r²SCAN+rVV10//rev-vdW-DF2 gives CH₂C(CH₂)NC(CH₃)NC(CH₂)CH₂* dissociation to CH₂C(CH)NC(CH₃)NC(CH₂)CH₂* + H* on Ni-terminated δ-Ni₂Si(100) (cell axes ordered b < a < c) (remark: the same calculation in rev-vdW-DF2 missed its lab check) an energy barrier for the surface reaction from the adsorbed initial state of 0.81 eV. rev-vdW-DF2 predicts that the reaction Ru(C6H6)* → Ru(cyclo[CCHCHCHCHCH])* + H* on Ru(0001) (remark: this method missed its lab check) has an energy barrier for the surface reaction from the adsorbed initial state of 1.15 eV. rev-vdW-DF2 gives the reaction CH3NH2* → CH2NH2* + H* on Mo(110) (remark: this method missed its lab check) an energy barrier for the surface reaction from the adsorbed initial state of 0.70 eV and an ETS relative to the gas-phase reactant of -0.59 eV. RPBE//rev-vdW-DF2 predicts that the formation of SiH₂N(CH₃)₂* and an adsorbed hydrogen atom from SiH₃N(CH₃)₂* on silicon-terminated C49-type TiSi₂(021) (Miller indices for a < c < b) (remark: the surface itself rearranges) has an energy barrier for the surface reaction from the adsorbed initial state of 0.10 eV and an ETS relative to the gas-phase reactant of 0.08 eV. rev-vdW-DF2 predicts that the reaction CCHCHCHCCHCH2CO* → CCHCHCHCCCH2CO* + H* on Rh(211) (remark: this method missed its lab check) has an energy barrier for the surface reaction from the adsorbed initial state of 0.56 eV. rev-vdW-DF2 gives SiCl₂* → SiCl* + Cl* on Ir(111) (remark: this method missed its lab check) an energy barrier for the surface reaction from the adsorbed initial state of 0.19 eV and an ETS relative to the gas-phase reactant of -3.35 eV. rev-vdW-DF2 gives MoF₃* dissociation to MoF₂* + F* over the hexagonal MoSi₂(10-11) surface with Si termination (remark: this method missed its lab check; the surface itself rearranges; a bond is so stretched that an adsorbate may be little more than its pieces; the saddle has no imaginary mode on a rigid slab; the barrier may be too low, as DFT didn't follow the whole path; the barrier may be far too high, as the path may not begin at the reactant's lowest pose; the path may not begin at the reactant's pose) an energy barrier for the surface reaction from the adsorbed initial state of 0.78 eV. optB88-vdW//rev-vdW-DF2 predicts that the splitting of surface-bound SiO into adsorbed oxygen and silicon atoms on Al-terminated RuAl(100) (remark: the same calculation in rev-vdW-DF2 missed its lab check) has an energy barrier for the surface reaction from the adsorbed initial state of 0.91 eV and an ETS relative to the gas-phase reactant of -1.61 eV. rev-vdW-DF2 predicts that the reaction Ru(chd)(CO)* → Ru(chd)* + CO* on Ru/Si-terminated CsCl-type RuSi(110) (chd: 1,3-cyclohexadiene) (remark: this method missed its lab check) has an energy barrier for the surface reaction from the adsorbed initial state of 0.64 eV. r²SCAN+rVV10//rev-vdW-DF2 predicts that scission of surface-bound CHC into surface-bound CH and a carbon adatom on Ni(111) (remark: the same calculation in rev-vdW-DF2 missed its lab check) has an energy barrier for the surface reaction from the adsorbed initial state of 1.51 eV. optB88-vdW//rev-vdW-DF2 gives Al(N(CH₃)₂)F₂* → AlF₂* + N(CH₃)₂* on CoAl(110) (mixed Al/Co termination) (remark: the same calculation in rev-vdW-DF2 missed its lab check) an energy barrier for the surface reaction from the adsorbed initial state of 0.73 eV and an ETS relative to the gas-phase reactant of -1.58 eV. r²SCAN+rVV10//rev-vdW-DF2 gives TaNCl* decomposition to TaCl* + N* on the N termination of ε-TaN(10-11) (remark: the same calculation in rev-vdW-DF2 missed its lab check; the saddle has no imaginary mode on a rigid slab) an energy barrier for the surface reaction from the adsorbed initial state of 1.51 eV.